First-principles data

SbGaO2S (P4mm)
functional: DFT-HSE06
calculated band-gap energy: 1.80 eV